crystal  theory  remark  calculated Eg(bottom layer) [eV]  calculated Eg(top layer) [eV]
Mo0.75W0.25Te2 on HfS2  HSE06 with r2SCAN's spin-orbit shift  unreliable, as it has next to no gap  2.007  1.328